Computed values

1. K<sub>2</sub>Tl<sub>2</sub>MnCl<sub>6</sub> in C2/m: r2SCAN+U+rVV10 magnetic moment 0.00 μB/atom
2. Sr<sub>2</sub>Rh<sub>3</sub>Si in R-3m: DFT (r2SCAN) field gradient Vzz (Si) -2.70 ×10²¹ V/m², field gradient's asymmetry (Si) 0.00